DFT results

[LAK on r2SCAN geometries] a-InGaZnO4, In atom (neighbours O at 2.04, 2.04, 2.12 and 2.13 Å; nearest metal Zn at 3.08 Å; 2.44 Å from the defect) at an O vacancy (charge +1; the missing O was bonded to 2 In, 1 Ga and 1 Zn; nearest metals Zn at 2.2 Å, In at 2.2 Å, In at 2.4 Å, Ga at 2.8 Å and Zn at 3.2 Å) (remark: not checked against measurements; a learned potential made the glass; it may ionize in a larger cell; the isotropic part lacks core polarization; this form is never the stable one in HSE06): isotropic hyperfine constant A_iso of ¹¹⁵In = 283 MHz, weakest principal hyperfine coupling to the indium-115 nucleus = 271 MHz, ¹¹⁵In hyperfine coupling tensor principal component (intermediate in magnitude) = 274 MHz, ¹¹⁵In hyperfine coupling tensor principal component (largest in magnitude) = 304 MHz